{"formula": "SnPtS4", "case": "two-dimensional (2D) nanosheet, -1% biaxial strain in its plane", "xc": "HSE06@PBE", "computed Eg [eV]": 2.1}
{"formula": "GeBi3SbTe7", "sg": "P3m1", "xc": "rev-vdW-DF2", "computed smallest direct gap [eV]": 0.317}
{"formula": "baddeleyite-type TiO2", "sg": "P21/c", "case": "+3% biaxial strain in the (100) plane", "xc": "HSE06", "remark": "doubtful: it includes the strain energy of another functional's geometry", "strain-induced change in total energy [meV atom⁻¹]": 13.60}
{"formula": "Cd2SeTe", "sg": "P3m1", "xc": "Stillinger-Weber (force field)", "volume [Å³/atom]": 31}
{"formula": "Mo7W", "sg": "Im-3m", "xc": "GGA-PBE", "computed Eg [eV]": 0.0}
{"formula": "WMoSe3Te", "case": "two-dimensional (2D) nanosheet", "xc": "GGA-PBEsol", "remark": "doubtful", "CBM depth below vacuum [eV]": 4.0}
{"formula": "HfMoV2S8", "sg": "P2/m", "xc": "MACE-MPA-0 (machine-learned potential)", "formation enthalpy [eV/atom]": -0.8}
{"formula": "TiTaSi4", "sg": "Amm2", "xc": "GGA-PBEsol", "density of states within about 0.2 eV of the Fermi energy [states/eV per atom]": 0.452}
{"formula": "Pb2HgSn2Te5", "sg": "P4mm", "case": "at 2 GPa", "xc": "r²SCAN", "lattice parameter a [Å]": 4.384, "c lattice constant [Å]": 15.85, "density [g/cc]": 8.126, "⟨dNN⟩ [Å]": 3.061, "shortest Pb–neighbor distance in the first coordination shell [Å]": 3.049, "longest Pb–neighbour distance in the first coordination sphere [Å]": 3.453}
{"formula": "Al4PSb3", "sg": "Amm2", "xc": "GGA-PBE", "conduction-band effective mass [m_0]": 0.13}
{"formula": "HfMoTi2O8", "sg": "P422", "xc": "HSE06", "largest local magnetic moment (spin contribution) [μB]": 1.714}
{"formula": "AuFeOTe", "sg": "Cmme", "xc": "GGA-PBEsol", "density of states within about 0.4 eV of the Fermi energy [states/eV per atom]": 0.753, "largest local magnetic moment (spin contribution) [μB]": 3.352}
{"formula": "BiSe", "sg": "Fm-3m", "case": "at 3 GPa", "xc": "rSCAN", "density of states within about 0.2 eV of the Fermi energy [states/eV per atom]": 0.720, "Fermi-surface average of vF [10⁵ m/s]": 10.44}
{"formula": "CaMgFeH6", "sg": "F-43m", "xc": "GGA-PBEsol", "computed smallest direct gap [eV]": 1.514}
{"formula": "ReSSe", "case": "sheet", "xc": "WC", "density of states within about 0.2 eV of the Fermi energy [states/eV per atom]": 0.670, "average in-plane Young's modulus of the sheet [N/m]": 97.27}
{"formula": "rock-salt rubidium iodide", "sg": "Fm-3m", "case": "at 1.5 GPa", "xc": "HSE06@PBE", "computed Eg [eV]": 5.0, "expt.": "RbI (rocksalt, Fm-3m) at ambient pressure: band gap = 6.1 eV"}